Simulation summary

[ωB97M-V/SMD//B3LYP-D4] the aqueous cleavage of the Si-O bond of Si(OH)3-OAl(OH)3⁻ (a cluster model of a silicate of Al) by F⁻, 3 further explicit waters, etchant at 1 mol/L, associative path (remark: this method missed its lab check; continuum solvation is poor at so high a charge; includes the metal's uptake of water; the metal may hold too few waters; forms with a further bridge, which can be much lower, were left out): ΔE_elec of the first intermediate (adduct) vs. separated reactants = -34.7 kJ mol⁻¹, electronic energy of TS2 (H transfer) relative to the separated reactants = 6.0 kJ mol⁻¹, E_elec rel. to isolated reactants (2nd intermediate, adduct) = -25.2 kJ mol⁻¹, electronic energy of the silicon–oxygen bond cleavage transition state (TS3) referenced to the infinitely separated reactants = -1.7 kJ mol⁻¹